Fe12Co3Ni (space group Pm-3m) by r²SCAN → bulk modulus K 188 GPa
NbWMo4 (space group Cmm2, orthorhombic) by MACE-MPA-0 (machine-learned potential) → bulk modulus K 302 GPa
MgHf2Ir3 (space group P4/mmm, tetragonal) by MACE-MPA-0 (machine-learned potential) (remark: doubtful: it relaxed to a cell whose proportions differ from the given one's by over 8%) → bulk modulus K 172 GPa
fluorite-type CoSi2 by GGA-PBEsol → bulk modulus K 196 GPa; vs expt.: CoSi2 (Fm-3m): bulk modulus 158 GPa (298 K, 660 A film on Si(100), from fitted C11 and C12, Brillouin scattering)
Lu2Sc4Al2N (space group I4/mmm, tetragonal) by GGA-PBEsol → bulk modulus K 80 GPa
Cs2SnF6 (space group Fm-3m, cubic) by vdW-DF3-opt1 → bulk modulus K 19 GPa
Cu2ZnCdGa2S6 (space group P1, triclinic) by PET-OMat-S (machine-learned potential) → bulk modulus K 68 GPa
Sc2AgAuAl2 (space group P3, trigonal) by PET-OMAD-S (machine-learned potential) → bulk modulus K 98 GPa
Rh2Pt3 (space group I4/mmm, tetragonal) by PET-MAD-S 1.6 (machine-learned potential) → bulk modulus K 231 GPa
Ga3Al2P3Sb2 (space group R3m, rhombohedral) by PET-OMAD-S (machine-learned potential) → bulk modulus K 65 GPa
Li2CaI4 (space group C2/m, monoclinic) by GGA-PBEsol → bulk modulus K 12 GPa
Sr2PdAg (space group P4/mmm, tetragonal) by PET-OMAD-S (machine-learned potential) → bulk modulus K 39 GPa
La3Al2Ga2 (space group Immm) by HSE → bulk modulus K 54 GPa
Ag7Cu3 (space group Amm2, orthorhombic) by GGA-PBEsol → bulk modulus K 129 GPa
HfZr2N (space group Cmc2_1, orthorhombic) by MACE-MPA-0 (machine-learned potential) → bulk modulus K 138 GPa
Zr3TiRh4 (space group P4/mmm, tetragonal) by GGA-PBEsol → bulk modulus K 184 GPa
ScPbIO6 (space group P312, trigonal) by MACE-MPA-0 (machine-learned potential) → bulk modulus K 83 GPa
GeS2 (space group P4_2/nmc, tetragonal) by r2SCAN+D3(BJ) → bulk modulus K 34 GPa; vs expt.: GeS2 (amorphous): bulk modulus 13.5 GPa
Co3NiCu2 (space group Pm) by GGA-PBEsol → bulk modulus K 208 GPa
Sc6As4TeS (space group C2/m, monoclinic) by GGA-PBEsol → bulk modulus K 90 GPa
Rb2KNaCu2As2 (space group Pm, monoclinic) by GGA-PBEsol → bulk modulus K 21 GPa
Sc8AlInSe2S4 (space group C2/m, monoclinic) by GGA-PBEsol → bulk modulus K 89 GPa
Nb5Te (space group Cmmm) by PET-OMat-S (machine-learned potential) → bulk modulus K 157 GPa
Os2Sb2TeS (space group P-1, triclinic) by PET-MAD-S 1.6 (machine-learned potential) → bulk modulus K 131 GPa